Calculated properties

In₂Ca₅Sb₆ (Pbam, No. 55) was studied in r2SCAN+rVV10, where its calculated least direct gap equals 0.37 eV and its calculated band gap with spin-orbit coupling equals 0.30 eV. In experiments on it, the band gap is 0.64 eV (orthorhombic) and the optical gap is 0.64 eV (Ca5Ga2As6 type, optical absorption).
Ba₃Sb₂F (Cmcm, No. 63) was studied in r2SCAN+rVV10, where its calculated band gap equals 0.00 eV.
Within HSE06, K2FeMo2O8·2H2O (P-1) is found to have a calculated least direct gap of 3.04 eV.
Mg2Pd8P (P4/mmm) was studied in r2SCAN, where its colour CIELAB (L*) equals 82, its colour CIELAB (a*) equals 1, its colour CIELAB (b*) equals 4 and its colour CIELAB (C*) equals 4.
Mo₃Nb₄Ta₄ (C2/m, No. 12) was studied in r2SCAN, where its absorption of a small sphere in water (400 to 700 nm) equals 12 μm²/μm³ and its absorption of a small sphere in water (700 to 1350 nm) equals 4.5 μm²/μm³.
Ga₂Mg₃La (Immm, No. 71) was studied in r2SCAN, where its resistivity times mean free path along worst axis equals 52.8 ×10⁻¹⁶ Ω m².
Within r2SCAN, Nb12Al3Sb (Pmmm) is found to have a colour CIELAB (L*) of 80, a colour CIELAB (a*) of 1, a colour CIELAB (b*) of 2 and a colour CIELAB (C*) of 3.
Within r2SCAN, MgAl2O4 (Cmcm) is found to have a distance to the next valence band of 0.00 eV.
La₂SbO₅F (P2₁/c, No. 14) was studied in r2SCAN, where its formation energy equals -3.12 eV/atom.
Within r2SCAN, Al₇Ag₂Mg₃ (R3̄m, No. 166) is found to have a plasma frequency of 5.96 eV, a rms Fermi velocity of 8.99 ×10⁵ m/s, a resistivity times mean free path of 13.3 ×10⁻¹⁶ Ω m², a lowest plasma frequency of 3.74 eV, a highest plasma frequency of 6.80 eV and a resistivity times mean free path along best axis of 10.5 ×10⁻¹⁶ Ω m².
C18H20Ag2N4O6S2 (P-1) was studied in r2SCAN+rVV10, where its elastic constant (C45) equals -3.3 GPa, its elastic constant (C46) equals -1.6 GPa and its elastic constant (C56) equals -1.1 GPa.
Within r2SCAN+rVV10, LiGeSbF₆ (P3, No. 143) is found to have an energy above hull of 61 meV/atom, a cohesive energy of 4.09 eV/atom, a density of 4.25 g/cm³ and a formation energy with spin-orbit coupling of -2.553 eV/atom.